First-principles data

compound	space group	case	method	remark	result
MgHg4S5	I-4m2	-	PET-OMat-S (machine-learned potential)	-	lowest optical phonon at the zone centre (negative if imaginary) 26.34 cm⁻¹
fluorite-type nickel disilicide	-	-	LAK	-	lowest optical phonon at the zone centre (negative if imaginary) 321.6 cm⁻¹
Hg2BeSeTe2	I-4m2	-	SevenNet-l3i5 (machine-learned potential)	-	lowest optical phonon at the zone centre (negative if imaginary) 23.51 cm⁻¹
orthorhombic silicon(IV) selenide	Ibam	-	PBEsol+D3	doubtful: it relaxed to a cell whose proportions differ from the given one's by over 8%	lowest optical phonon at the zone centre (negative if imaginary) 64.50 cm⁻¹
Pb4SSe3	P4/mmm	ε = -4.5% along [001], all other strain components zero	PET-OMat-S (machine-learned potential)	-	lowest optical phonon at the zone centre (negative if imaginary) -31.37 cm⁻¹
BiSbS3	R3m	-	PET-OMAD-S+D3(BJ) (machine-learned potential)	-	lowest optical phonon at the zone centre (negative if imaginary) 50.20 cm⁻¹
La2FeCoSi2	P-4m2	-	PET-OMat-S (machine-learned potential)	-	lowest optical phonon at the zone centre (negative if imaginary) 97.75 cm⁻¹
LiBiGe2O6	P4/mmm	at 9 GPa	r2SCAN	-	lowest optical phonon at the zone centre (negative if imaginary) -217.0 cm⁻¹
SrPbSn2O6	P4/mmm	-	r2SCAN	-	lowest optical phonon at the zone centre (negative if imaginary) -82.79 cm⁻¹
BiGaO3	C2/m	-	SevenNet-l3i5 (machine-learned potential)	-	lowest optical phonon at the zone centre (negative if imaginary) 42.48 cm⁻¹
In3Sc5N8	P3m1	-	PET-OMAD-S+D3(BJ) (machine-learned potential)	-	lowest optical phonon at the zone centre (negative if imaginary) 73.73 cm⁻¹
Cd2HgZnSe4	P3m1	-	PBE	-	lowest optical phonon at the zone centre (negative if imaginary) 22.17 cm⁻¹
TiW	Cmmm	(001) in-plane biaxial strain of +1%	PBEsol	-	lowest optical phonon at the zone centre (negative if imaginary) 152.9 cm⁻¹
carbon	Fd-3m	(001) in-plane biaxial strain of -2%	LDA	-	lowest optical phonon at the zone centre (negative if imaginary) 1372 cm⁻¹
ThZn2	P6/mmm	+2.4% shear strain between [1-100] and [11-20]	PBEsol	-	lowest optical phonon at the zone centre (negative if imaginary) 111.0 cm⁻¹
hafnium(IV) oxide	P42/mnm	keeping the VO2 lattice	r2SCAN	-	lowest optical phonon at the zone centre (negative if imaginary) -283.5 cm⁻¹
Hf2ZrTiO8	Cmmm	(010) in-plane biaxial strain of +1.2%	PBEsol	-	lowest optical phonon at the zone centre (negative if imaginary) 41.59 cm⁻¹; mean electronic relative permittivity 5.546; long-wavelength refractive index (mean over directions) 2.355
GaAlP2	R3m	keeping the GaAlAs2 lattice	PBE	-	lowest optical phonon at the zone centre (negative if imaginary) 102.5 cm⁻¹
Ce2TiO6	P-3m1	-	MACE-MPA-0+D3(BJ) (machine-learned potential)	-	lowest optical phonon at the zone centre (negative if imaginary) -149.2 cm⁻¹
MoSeTe	-	isolated sheet, uniaxially strained by -1.5% along a shortest lattice vector	PET-OMAD-S (machine-learned potential)	-	lowest optical phonon at the zone centre (negative if imaginary) 134.7 cm⁻¹
CsRbLiInCl6	F-43m	-	PET-MAD-S 1.6 (machine-learned potential)	-	lowest optical phonon at the zone centre (negative if imaginary) 28.86 cm⁻¹
InCu7O4	P2/m	-	SevenNet-0+D3(BJ) (machine-learned potential)	doubtful: it relaxed to a cell whose proportions differ from the given one's by over 8%	lowest optical phonon at the zone centre (negative if imaginary) 49.95 cm⁻¹
Al2Nb	P6/mmm	-	SevenNet-l3i5 (machine-learned potential)	-	lowest optical phonon at the zone centre (negative if imaginary) 163.9 cm⁻¹
Ga6P5As	P3m1	sheared by +2.25% between the [0001] and [1-100] axes	r2SCAN	-	lowest optical phonon at the zone centre (negative if imaginary) 47.55 cm⁻¹; mean electronic relative permittivity 9.462; long-wavelength refractive index (mean over directions) 3.076
WGeSi	I4mm	(001) in-plane biaxial strain of +0.75%	PBE	-	lowest optical phonon at the zone centre (negative if imaginary) 171.5 cm⁻¹
Ga3AlN4	P-43m	under biaxial strain of +1.6% in the (001) plane, other dimensions fixed	GFN1-xTB (tight binding)	-	lowest optical phonon at the zone centre (negative if imaginary) 120.0 cm⁻¹
GeWO5	Amm2	-	PET-OMat-S (machine-learned potential)	-	lowest optical phonon at the zone centre (negative if imaginary) 83.32 cm⁻¹
Co2Cu	P4/mmm	-	MACE-MPA-0 (machine-learned potential)	-	lowest optical phonon at the zone centre (negative if imaginary) -129.1 cm⁻¹
L12 Pd3Au	-	(110) in-plane biaxial strain of -1%	EAM (force field)	-	lowest optical phonon at the zone centre (negative if imaginary) 110.2 cm⁻¹
Pb2CuWO6	I4/m	-	PET-OMat-S (machine-learned potential)	-	lowest optical phonon at the zone centre (negative if imaginary) -75.66 cm⁻¹
ZrTiC2	R-3m	-	PBEsol	-	lowest optical phonon at the zone centre (negative if imaginary) 225.3 cm⁻¹
titanium(III) nitride	-	ε_[111] = -3.6%, uniaxial	SevenNet-0 (machine-learned potential)	-	lowest optical phonon at the zone centre (negative if imaginary) 476.0 cm⁻¹